{"formula": "BiOBr/SnS2 van der Waals heterostructure", "xc": "r²SCAN+rVV10 with HSE06 band edges", "ΔEc (BiOBr relative to SnS2) [eV]": 0.058}
{"formula": "V3Sb/Ge (110)", "xc": "r²SCAN with HSE06 band edges", "remark": "this method failed its lab check", "Ec − EF at the interface [eV]": 0.62, "EF − Ev at the interface [eV]": 0.03}